Simulation summary

Crystal  Space group  Functional  Volume [Å³ per atom]
AgAu$_6$In$_2$  #136  r2SCAN  18
Sc$_4$AuIn$_3$  #123  r2SCAN  22